1. Sb2RuFeO6 (Cm): PBEsol formation energy -1.08 eV per atom
2. MoRu3Si2 (P4/mmm): optB88-vdW density of states within about 0.2 eV of the Fermi level 0.447 states/eV per atom